Simulation summary

Mg1 O4 Sr1 in I422
functional: MACE-MPA-0 (machine-learned potential)
ΔE$_f$: -1.63 eV per atom

Ga1 In1 O6 Sc2 in P$\bar{6}$m2
functional: DFT-PBEsol
ΔE$_f$: -2.63 eV per atom

Pt3 Se5 Te1 in P31m
functional: DFT-PBEsol
ΔE$_f$: -0.40 eV per atom

Cu2 Ga1 In1 O4 in P$\bar{3}$m1
functional: PBE+D3
ΔE$_f$: -1.22 eV per atom